Calculated properties

Calculations on Fm-3m ZrN(100) on I4/mmm WSi2(001) with r2SCAN+rVV10 yield a work of separation of 3.13 J/m², a shortest distance across of 1.83 Å and a contact potential of -2.43 eV.

With r2SCAN+rVV10 with HSE06 band edges, we obtain for CaMg2Sb2 (10-11) covered by VB (010) (remark: this method failed a lab check: a barrier's change between two metals on one substrate) an electron barrier of 0.36 eV and a hole barrier of 0.82 eV.

With r2SCAN with HSE06 band edges, we obtain for RhSi on N-terminated diamond(001) (remark: this method failed its lab check) an electron barrier of 3.07 eV and a hole barrier of 2.23 eV.

Calculations on I4/mmm K2HgO2(001) on Fm-3m HfO2(110) with r2SCAN+rVV10 with HSE06 band edges yield a valence offset (film less substrate) of -0.75 eV and a conduction offset (film less substrate) of -2.89 eV.

With DFT (r2SCAN), we obtain for the a-Al2O3/largely disordered HfIr interface (remark: a learned potential made the glass; this method failed its lab check) an effective work function of 4.128 eV.

With HSE06 with spin–orbit coupling, we obtain for InAs0.4375Sb0.5625/In0.375Al0.625Sb on InAs0.25Sb0.75(001) (remark: a layer has next to no gap) an electron barrier from the first layer into the second of 1.055 eV, a hole barrier from the first layer into the second of 0.054 eV, a calculated first layer's gap of -0.090 eV and a calculated second layer's gap of 1.019 eV.

With r2SCAN+rVV10 with HSE06 band edges, we obtain for 1L-GaS/1L-Mo0.75W0.25S2 (remark: this method failed a lab check: barrier for holes) a hole barrier from the lower sheet into the upper of 0.668 eV.

With HSE06 with spin–orbit coupling, we obtain for the Al0.25Ga0.75Sb/AlSb heterojunction, (110) orientation, at the in-plane lattice constant of Al0.3125Ga0.6875Sb an electron barrier from the first layer into the second of 0.290 eV, a hole barrier from the first layer into the second of 0.321 eV, a calculated first layer's gap of 0.860 eV and a calculated second layer's gap of 1.471 eV.